DFT results

According to DFT-r2SCAN, a (100)-oriented tetragonal In₂BSb₃ surface in I4̄m2, #119 (6.4 Å film) has a density of states within about 0.2 eV of the Fermi level of 0.188 states/eV per atom.

According to DFT-r2SCAN, a Hf-on-Sc substitution (HfSc) in tetragonal ScNi₂Ag in P4/mmm, #123 (1 in 8) has a substitution energy of 0.54 eV.

At the r²SCAN+D3(BJ) level, an Ag-on-Hg substitution (AgHg) (site 2 of 5) in trigonal Hg₅ZnS₆ in P3m1, #156 (1 in 20) shows a substitution energy of 0.74 eV.

At the r²SCAN+rVV10 level, a neutral Ni-on-Ti antisite in TiNi4Au in F-43m (24-atom cell) shows a density of states within about 0.4 eV of the Fermi level of 0.858 states/eV per atom, a spin polarisation near the Fermi level of -35.40 %, a net spin moment of the cell of 5.793 μB and a largest spin moment on one atom of 0.830 μB.

According to DFT-HSE06, Cd substituting for In in Cs2KInCl6 in Fm-3m (1 in 4) has a calculated widest gap near the Fermi level of 4.647 eV, a calculated gap between filled and empty levels of 0.000 eV, a net spin moment of the cell of 1 μB and a largest spin moment on one atom of 0.138 μB.

At the DFT-r2SCAN level, a (100)-oriented monoclinic NbW₄ surface in C2/m, #12 (13.0 Å film) shows a work function of 4.37 eV.

According to DFT-PBEsol, a (010)-oriented orthorhombic ZrAuAl₂ surface in Cmcm, #63 (15.3 Å film) has a density of states within about 0.2 eV of the Fermi level of 0.644 states/eV per atom.

According to DFT-HSE06, a neutral Mo-on-Ag antisite in Mo5RuAgAl in Pmm2 (32-atom cell, from the pure elements) (remark: doubtful: it includes the strain energy of another functional's geometry) has a defect formation energy of -1.31 eV.

According to AM05, a Sn-on-In substitution (SnIn) in orthorhombic Ag₂BiInS₄ in Pmn2₁, #31 (1 in 4) (remark: doubtful: it includes the strain energy of another functional's geometry) has a substitution energy of 0.90 eV.

At the DFT-HSE06 level, D024 ZrPt₃ shows a density of states within about 0.4 eV of the Fermi level of 0.112 states/eV per atom.

At the DFT-PBEsol level, a neutral Ga-on-Y antisite (GaY) in tetragonal YGa₅Al in P4/mmm, #123 (28-atom cell) shows a density of states within about 0.4 eV of the Fermi level of 0.396 states/eV per atom.

According to rMS-RPBEl, rhombohedral Ti₂Mo₅ in R3̄m, #166 has a density of states within about 0.2 eV of the Fermi level of 0.781 states/eV per atom.

According to PET-MAD-S 1.6 (machine-learned potential), the (110) surface of TaN in I41md (5.1 Å film) has a surface energy of 3.12 J/m2.

At the DFT-HSE06 level, KPbF2Br in Cmcm shows an energy of formation of -2.23 eV/atom.

According to DFT-r2SCAN, a neutral Al-on-Ru antisite (next to 4 Al, 4 Nb and 6 Ru) in NbRu4CuAl4 in Amm2 (40-atom cell, from the pure elements) has a defect formation energy of 1.31 eV.

At the DFT-HSE06 level, a (100)-oriented tetragonal Zr₂PdGe₂ surface in P4/mbm, #127 (13.2 Å film) shows a calculated band gap of 0.00 eV.

According to DFT-PBEsol, a neutral H interstitial (Hᵢ) in cubic IrCoGa₂ in Fm3̄m, #225 (32-atom cell) (remark: doubtful) has a net spin moment of the cell of 2.517 μB.

According to DFT-PBEsol, monoclinic BaCa₂La₃Ge₃Sn₃ in C2, #5 has a volume of 28.9 Å³/atom.

At the PBEsol+DMFT level, a Ti-on-Hf substitution (Ti_Hf) (next to 6 N) in trigonal Hf₂VCN₂ in P3m1, #156 (1 in 8) (remark: doubtful: the cells may differ in a second way, such as a distortion that only some of them made, so their differences needn't come from the stated change) shows a largest lasting moment of a d shell in the paramagnet of 0.448 μB and a largest instantaneous moment of a d shell of 1.853 μB.

According to SevenNet-0 (machine-learned potential), rhombohedral CoCu in R3̄m, #166 has an elastic constant C44 of 15.38 GPa and a Poisson's ratio (Hill average) of 0.409.

At the DFT-r2SCAN level, a Hf-on-Ti substitution (HfTi) in trigonal Sr₃Ti₂SnO₉ in P3̄m1, #164 (1 in 4) shows a lattice constant a of 5.645 Å, a lattice constant c of 6.925 Å, a mean distance from the doped site to its 6 nearest neighbours of 2.045 Å and a change in volume per atom of 2.686 %.

At the DFT-PBEsol level, a (110)-oriented cubic manganese aluminum surface in Pm3̄m, #221 (14.4 Å film) shows a work function of 4.74 eV.

At the DFT (LDA) level, a (010)-oriented monoclinic Sc₂Ge₂Se₅ surface in Cm, #8 (8.2 Å film) shows an ionization energy of 5.23 eV.

According to DFT-HSE06, Bi substituting for In in Pd3In in Pm-3m (1 in 8) (remark: doubtful: it includes the strain energy of another functional's geometry) has a substitution energy of 0.37 eV.